Computed values

Re₂S₃Se (R3m, #160) | r2SCAN+D3(BJ) | near-Fermi-level density of states (DOS, window half-width ≈ 0.4 eV) 0.788 states/eV per atom